First-principles data

crystal & case & functional & remark & result \\
\hline
gaseous BiBr2⁻ & anion of: bismuth dibromide & ωB97M-V//ωB97X-D3(BJ) & - & ground-state spin multiplicity 3 \\
cleavage of bromine from surface-bound SiH$_2$Br, with SiH$_2$ and Br both staying adsorbed, on C54-TiSi$_2$(111) terminated by silicon & - & harmonic transition-state theory on optB88-vdW//rev-vdW-DF2 & the same calculation in rev-vdW-DF2 missed its lab check on barriers & log10 of the forward rate constant in s⁻¹ (200 °C) 11.5; log10 of the forward rate constant in s⁻¹ (300 °C) 11.7; log10 of the forward rate constant in s⁻¹ (400 °C) 11.8; log10 of the backward rate constant in s⁻¹ (300 °C, per site at unit coverages) 10.9 \\
baddeleyite-type HfO$_2$ & P-on-Hf substitution, off-centre P configuration, q = +1, n$_{def}$ = 1 × 10^20 cm^-3, phonon–electron scattering omitted, directional avg. & HSE06 (partly with r²SCAN force constants) + T-matrix and Boltzmann transport & the same calculation in r2SCAN missed its lab check on dopants that give free carriers; the defect's scattering is probably a little low; the host's anharmonic force constants fit less well than usual & lattice thermal conductivity at 300 K (free paths limited by boundaries to 20 nm) 4.13 W/(m K); lattice thermal conductivity at 300 K (free paths limited by boundaries to 100 nm) 5.71 W/(m K); lattice thermal conductivity at 300 K (free paths limited by boundaries to 1000 nm) 7.64 W/(m K) \\
amorphous In-Ga-O with In:Ga = 3:1 & O atom (bonded to 3 In; 3.09 Å from the defect) at an O vacancy holding two H (charge 0; as two H on metals; the missing O was bonded to 1 In and 2 Ga; nearest metals Ga at 1.8 Å, In at 2.2 Å, Ga at 2.5 Å, Ga at 2.9 Å and Ga at 3.5 Å) & r2SCAN meta-GGA & such values missed their lab check; a learned potential made the glass & quadrupole coupling C_Q of ¹⁷O 6.29 MHz; field-gradient asymmetry η 0.49 \\
aqueous conversion of [Hf(C3H6NO2)(OH)3(H2O)] (distorted octahedral, singlet, ligand bound by 1 amine N and 1 carboxyl O) to [Hf(C3H7NO2)(OH)4] (trigonal bipyramidal, singlet, ligand bound by 1 carboxyl O, protonated at amine N) & balanced by liquid water; ligand, in any protonation state: β-alaninate & ωB97M-V/SMD//B3LYP-D4 with no outer waters & not checked against measurements & standard Gibbs energy change at 25 °C 23.6 kJ/mol \\
substitutional nitrogen impurity (N_O) in an amorphous oxide of In and Ga in the atomic ratio 1:5 & charge -1, as a nitride ion, with N bonded to Ga at 1.91 Å, Ga at 1.92 Å, Ga at 2.10 Å, In at 2.19 Å & r2SCAN meta-GGA & a learned potential made the glass & highest harmonic wavenumber of the defect's atoms, with the host held 744 cm-1; Bader charge of that N -1.59 e \\
an isolated pair of neutral Sc and In atoms & lowest electronic state found & scalar-relativistic r²SCAN & - & energy of the next electron configuration found above the lowest (0.35 Å apart) 0.22 eV; energy of the next electron configuration found above the lowest (0.4 Å apart) 0.08 eV; energy of the next electron configuration found above the lowest (0.45 Å apart) 0.65 eV; energy of the next electron configuration found above the lowest (0.5 Å apart) 0.97 eV; energy of the next electron configuration found above the lowest (0.6 Å apart) 0.16 eV; energy of the next electron configuration found above the lowest (0.9 Å apart) 0.99 eV \\
the aqueous cleavage of the Ge-Sn bond of GeH3-SnH3 (a cluster model of GeSn) by F⁻ & 3 further explicit waters, etchant at 1 mol/L, direct path with no adduct & ωB97M-V/SMD//B3LYP-D4 & this method missed its lab check & electronic energy of the reactant complex relative to the separated reactants -21.7 kJ/mol; electronic energy of the first transition state relative to the separated reactants (Ge-F forms, Ge-O forms and Ge-Sn breaks) 62.0 kJ/mol; electronic energy of the intermediate relative to the separated reactants (with the bond broken and a new group on the center) 44.5 kJ/mol; electronic energy of the second transition state relative to the separated reactants (H transfer) 109.0 kJ/mol; electronic energy of the product complex relative to the separated reactants 26.8 kJ/mol \\
gaseous GeH(OH)3 & name: trihydroxygermane & ωB97M-V without VV10//ωB97X-D3(BJ) & - & dipole moment 1.30 D \\
Pca2_1 ZrO$_2$(001) ferroelectric capacitor with Ni-terminated NiSi$_2$(001) electrodes under short-circuit boundary conditions & 8 cation planes thick, fluorite-type NiSi2 strained to fit the film, abrupt single-domain model, polarization counted from cubic fluorite, at the interface that the polarization points toward & r²SCAN+rVV10 & not checked against measurements; the electrode is strained by up to 5.8% & distance from the film's outermost cations to the electrode's first plane 1.81 Å; buckling of the electrode's first plane 0.00 Å; Bader charge of the nearer half of the electrode -1.75 e/nm²; mean Bader charge of the film's outermost O -1.28 e; greatest height of the film's O beyond its outermost cations 0.02 Å \\
loss of Br⁻ from ZrCl$_3$Br on gas-phase electron attachment to leave neutral ZrCl$_3$ & - & r²SCAN-D4//ωB97X-D3(BJ) & not checked against measurements & thermochemical threshold energy at 0 K 0.97 eV \\
alpha-quartz SiO$_2$ & O vacancy neighboring a S-on-O substitution, total magnetization (μB): 0 for q = 0, 1 for q = -1 & DD-r²SCAN & the same atoms are lower as another defect; such values missed their lab check & relaxation energy (charge 0, from the geometry of charge -1) 1.85 eV; Huang Rhys factor (charge 0, from the geometry of charge -1) 64; effective phonon energy (charge 0, along the 0/-1 configuration coordinate) 25 meV; relaxation energy (charge -1, from the geometry of charge 0) 1.55 eV; Huang Rhys factor (charge -1, from the geometry of charge 0) 50; effective phonon energy (charge -1, along the 0/-1 configuration coordinate) 26 meV \\